Simulation summary

Experiment gives In (face-centred tetragonal, I4/mmm) a density of 7.31 g/cm³ (293 K). With DFT (LDA), we obtain for rhombohedral In (R-3m) a ρ_calc of 7.644 g/cm3 and a cell length a of 3.600 Å.